First-principles data

[DFT (r2SCAN)] Ta6Ni11CuHg2 intermetallic in P4mm, no. 99: mean atomic volume = 13.8 Å3/atom
[r²SCANh] ordered In0.25Ga1.75O3 in P-1, no. 2: calculated energy band gap = 3.78 eV
[DFT (r2SCAN)] Mn2Pd5Pb intermetallic in C2/m, no. 12, (001) slab (remark: on (001), with the saddle 0.01 eV below the gas): r2SCAN activation energy for H2S dissociation from the gas phase = 0.00 eV
[DFT (r2SCAN)] CoMn3Mo2N6 (cobalt manganese molybdenum nitride) in R3m, no. 160, neutral nitrogen vacancy, N-rich regime: energy of formation = 0.60 eV
[r²SCAN+rVV10] Rb2NiAl4Si2 (rubidium nickel aluminum silicide) in I4/mmm, no. 139: incompressibility = 32 GPa
[DFT (r2SCAN)] Ge1 Ni2 Sb1 in Pmma, no. 51: calculated energy band gap = 0.00 eV
[DFT (r2SCAN)] LiSn4Se8 in C2/m, (22-3) surface: surface energy = 0.25 J/m²
[hybrid DFT (HSE06)] K3Mg3H2F7 in P4/mmm: calculated energy band gap = 5.21 eV
[DFT (r2SCAN)] Ni6PtSb in Fm-3m, interstitial H (remark: in a cell of 8 atoms): H binding energy (one added atom) = 0.04 eV, lattice volume expansion due to a single hydrogen interstitial = 0.5 Å3
[DFT (r2SCAN)] CaPd4Al in Cmmm: shear modulus μ = 45 GPa, Young's modulus = 119 GPa
[DFT (r2SCAN)] Sr2LaAl2O7 (strontium lanthanum aluminum oxide) in I4/mmm, no. 139: mean atomic volume = 12.0 Å3/atom
[DFT (r2SCAN)] HfTi2N3 (hafnium titanium nitride) in Immm, no. 71: shear modulus μ = 180 GPa, Young's modulus = 444 GPa